Simulation summary

With r2SCAN, we obtain for rhombohedral Fe17Y2C3 (space group R-3m, rhombohedral) a computed band-gap energy of 0.00 eV.

Calculations on trigonal ordered Na0.5Li0.5VO2 (space group P-3m1, trigonal) with r2SCAN yield a computed Eg^dir of 1.325 eV.

With r2SCAN+SOC, we obtain for NbW3S8 (space group Cmcm) (remark: doubtful: it includes the strain energy of another functional's geometry) a ΔEf of -0.97 eV per atom.

Calculations on monoclinic ordered PbSe0.6Te0.4 (space group C2/m, monoclinic) ((0001)-plane biaxial strain: -2.4%, cell clamped out of plane) with PBEsol yield a total energy per atom referenced to zero strain of 12.80 meV atom⁻¹ and a ⟨σ∥⟩ (tension positive) of -2.950 GPa.

Calculations on a two-dimensional structure of GeS (εyy = +2.4%, other strain components zero, y in-plane and ⊥ shortest lattice vector) with HSEsol yield a computed band-gap energy of 1.95 eV.

With LDA, we obtain for tetragonal Ti2CaPbO6 (space group P4/mmm, tetragonal) a ΔEf of -3.04 eV per atom.

Calculations on Co4NiAl5 (space group P4/m) (-2.4% biaxial strain in the (001) plane) with PBEsol yield a net spin moment of 0.05 μB/atom.

With LDA, we obtain for tetragonal In6ZrBa (space group P4/mmm, tetragonal) (remark: doubtful: it includes the strain energy of another functional's geometry) a ΔEf of -0.29 eV per atom.